First-principles data

When MnSi (F4̄3m) is calculated with SCAN (remark: doubtful: it includes the strain energy of another functional's geometry), the energy difference ΔE with respect to the P213 phase is 1043 meV per atom.
When CoSi (F4̄3m) is calculated with RPBE (remark: doubtful: it includes the strain energy of another functional's geometry), the energy difference ΔE with respect to the P213 phase is 945.6 meV per atom.
When α-cristobalite SiO₂ is calculated with DFT-LDA (remark: doubtful: it includes the strain energy of another functional's geometry), the energy difference ΔE with respect to the P213 phase is -3.39 meV per atom.
When FeSi (F4̄3m) is calculated with GGA-PBE (remark: doubtful: it includes the strain energy of another functional's geometry), the energy difference ΔE with respect to the P213 phase is 1250 meV per atom.